DFT results

compound, symmetry, system, method, remark, result
W2VSi6, C222, "(001) slab, 12.9 Å thick film", optB88-vdW, -, average DOS within approximately ±0.2 eV of the Fermi level 0.485 states/eV per atom
NbSiSb, P4/nmm, "(101) surface, 6.6 Å film", r2SCAN+SOC, -, average DOS within approximately ±0.2 eV of the Fermi level 0.774 states/eV per atom
AlCu2Ni, I-4m2, "(100) slab, 9.1 Å thick film", HSE, -, average DOS within approximately ±0.2 eV of the Fermi level 0.334 states/eV per atom
Ni3AuSb8, R-3, "(0001) surface, 7.3 Å film", r2SCAN+rVV10, -, average DOS within approximately ±0.2 eV of the Fermi level 0.766 states/eV per atom
L10 AuCu, P4/mmm, "(101) surface, 19.9 Å film", HSE, -, average DOS within approximately ±0.2 eV of the Fermi level 0.252 states/eV per atom
LaFeGe3, I4mm, "(100) surface, 6.5 Å film", AM05, -, average DOS within approximately ±0.2 eV of the Fermi level 0.821 states/eV per atom; spin polarization ratio near the Fermi energy -53.40 %; largest local spin magnetic moment μ_spin 2.172 Bohr magnetons
FeCoPt2, I4/mmm, "(100) surface, 3.8 Å film", r²SCAN, -, average DOS within approximately ±0.2 eV of the Fermi level 0.591 states/eV per atom; spin polarization ratio near the Fermi energy -48.96 %; largest local spin magnetic moment μ_spin 3.333 Bohr magnetons
Au6Ag5In, -, "(001) film, about 12 Å thick ({110} on the underlying tetragonal axes), with Pd for the outermost Au", HSE, -, average DOS within approximately ±0.2 eV of the Fermi level 0.241 states/eV per atom
Cu2ErSi2, I4/mmm, "(100) slab, 5.9 Å thick film", GGA-PBEsol, doubtful, average DOS within approximately ±0.2 eV of the Fermi level 1.691 states/eV per atom
SnAlMg4, P4/mmm, "(101) slab, 7.7 Å thick film", GGA-PBEsol, -, average DOS within approximately ±0.2 eV of the Fermi level 0.257 states/eV per atom
SnGe3, R-3, "(11-20) surface, 15.5 Å film", BLYP, -, average DOS within approximately ±0.2 eV of the Fermi level 0.330 states/eV per atom
TiPtAu, I4mm, "(110) surface, 11.8 Å film", GGA-PBEsol, -, average DOS within approximately ±0.2 eV of the Fermi level 0.556 states/eV per atom
Fe2USi2, I4/mmm, "(100) slab, 7.8 Å thick film", GGA-PBEsol, doubtful, average DOS within approximately ±0.2 eV of the Fermi level 1.285 states/eV per atom; spin polarization ratio near the Fermi energy 55.25 %; largest local spin magnetic moment μ_spin 1.615 Bohr magnetons
CrWV3, C2/m, "(001) slab, 5.8 Å thick film", r²SCAN, -, average DOS within approximately ±0.2 eV of the Fermi level 1.099 states/eV per atom
MgScZr, P4/nmm, -, GGA-PBEsol, -, average DOS within approximately ±0.2 eV of the Fermi level 0.851 states/eV per atom; modulus of rigidity (Hill average) 32.24 GPa; E_Hill 81.90 GPa; C11 115.8 GPa; C12 20.05 GPa; C13 44.92 GPa
Cu2NiAsS4, I-42m, "(100) surface, 10.4 Å film", r²SCAN, -, average DOS within approximately ±0.2 eV of the Fermi level 0.430 states/eV per atom
Zr2ScMg, Pmm2, "(110) slab, 5.1 Å thick film", HISS, -, average DOS within approximately ±0.2 eV of the Fermi level 0.787 states/eV per atom
Ni2CuIn, I4/mmm, "(100) surface, 5.8 Å film", r²SCAN, -, average DOS within approximately ±0.2 eV of the Fermi level 0.507 states/eV per atom
NiAuSb, F-43m, "(110) slab, 4.2 Å thick film", r2SCAN+rVV10, -, average DOS within approximately ±0.2 eV of the Fermi level 0.847 states/eV per atom
Al2NiTi, P3m1, "(11-20) slab, 8.4 Å thick film", GGA-PBEsol, -, average DOS within approximately ±0.2 eV of the Fermi level 0.777 states/eV per atom
TiV3, P4/nmm, "(100) surface, 7.5 Å film", GGA-PBEsol, -, average DOS within approximately ±0.2 eV of the Fermi level 1.308 states/eV per atom
Ba2Ir3O8, C2/m, "(110) surface, 11.1 Å film", LDA, -, average DOS within approximately ±0.2 eV of the Fermi level 0.514 states/eV per atom
IrSc2Mg, Fm-3m, "(110) slab, 9.4 Å thick film", BLYP, -, average DOS within approximately ±0.2 eV of the Fermi level 0.969 states/eV per atom
NbTa3C, C2/m, "(110) slab, 9.4 Å thick film", GGA-PBEsol, -, average DOS within approximately ±0.2 eV of the Fermi level 0.861 states/eV per atom
CoLaSi3, I4mm, "(100) slab, 8.3 Å thick film", LDA, -, average DOS within approximately ±0.2 eV of the Fermi level 0.531 states/eV per atom
Mo3V2Nb4, P-3m1, "(11-20) slab, 4.5 Å thick film", vdW-DF-cx, -, average DOS within approximately ±0.2 eV of the Fermi level 1.559 states/eV per atom
MoV11, Immm, "(001) slab, 6.3 Å thick film", HSE, -, average DOS within approximately ±0.2 eV of the Fermi level 0.976 states/eV per atom
ZnLa2Ca, P4mm, "(110) slab, 7.7 Å thick film", HSE, -, average DOS within approximately ±0.2 eV of the Fermi level 0.810 states/eV per atom
ZnLaAsN, P6_3mc, -, r²SCAN, -, average DOS within approximately ±0.2 eV of the Fermi level 0.925 states/eV per atom
TaHfSi, P4/nmm, "(100) slab, 11.3 Å thick film", r2SCAN+SOC, -, average DOS within approximately ±0.2 eV of the Fermi level 0.671 states/eV per atom
Sn2PdMg2, I4_1/amd, -, vdW-DF2, -, average DOS within approximately ±0.2 eV of the Fermi level 0.254 states/eV per atom
AlIn2La6, P-62m, -, r²SCAN, -, average DOS within approximately ±0.2 eV of the Fermi level 1.234 states/eV per atom